[PBEsol on HSE06 geometries] monoclinic hafnia (P2₁/c), hydrogen interstitial, charge 0, spin 1/2, about C1 symmetry, nucleus: Hf with 7 O at 2.04 to 2.25 Å, 4.29 Å from the atom with the most spin (remark: this charge is never the stable one): spin density integrated over the atom's Voronoi cell = 0.008 electrons
[HSE06] diamond cubic Si (Fd-3m), Au on Si's site next to interstitial F, charge 0, spin 1, about Cs symmetry, nucleus: Si with 4 Si at 2.34 to 2.36 Å, 3.74 Å from the atom with the most spin (remark: the ground state is unsure): spin density integrated over the atom's Voronoi cell = 0.043 electrons, PAW-sphere s spin population of the atom = 0.004 electrons, p contribution to the site's PAW-sphere spin magnetisation = 0.015 electrons, d contribution to the site's PAW-sphere spin magnetisation = 0.001 electrons
[PBEsol on HSE06 geometries] 4H-silicon carbide, nitrogen interstitial paired with the oxygen interstitial, 4H polytype, charge 0, spin 1/2, about Cs symmetry, nucleus: Si with 1 O at 1.81 Å, 1 N at 1.83 Å and 3 C at 1.88 to 1.92 Å, 1.83 Å from the atom with the most spin (remark: this charge is never the stable one): spin density integrated over the atom's Voronoi cell = 0.007 electrons
[r²SCAN on HSE06 geometries] β-Si3N4 (P63/m), C on Si's site next to C on Si's site, charge +1, spin 1/2, about Cs symmetry, nucleus: Si with 4 N at 1.71 to 1.77 Å, 3.95 Å from the atom with the most spin, mean of 2 alike: spin density integrated over the atom's Voronoi cell = 0.003 electrons
[HSE06] sinoite (disilicon dinitride oxide), hydrogen interstitial, charge 0, spin 1/2, about Cs symmetry, nucleus: Si with 1 O at 1.62 Å and 3 N at 1.72 to 1.73 Å, 2.87 Å from the atom with the most spin, mean of 2 alike (remark: this charge is never the stable one): spin density integrated over the atom's Voronoi cell = -0.001 electrons, p contribution to the site's PAW-sphere spin magnetisation = -0.001 electrons
[DD-PBE0 on HSE06 geometries] zinc-blende Si₀.₅Ge₀.₅ (F-43m), phosphorus replacing germanium paired with a missing silicon atom, an ordered alloy, charge 0, spin 1/2, about Cs symmetry, nucleus: Ge with 3 Si at 2.40 Å, with the most spin: spin density integrated over the atom's Voronoi cell = 0.380 electrons
[PBEsol on HSE06 geometries] low quartz (silicon dioxide), iridium replacing silicon, charge -3, spin 1, about C1 symmetry, nucleus: Ir with 4 O at 1.91 to 2.18 Å and 1 Si at 2.23 Å, part of the defect and with the most spin (remark: the ground state is unsure): spin density integrated over the atom's Voronoi cell = 1.347 electrons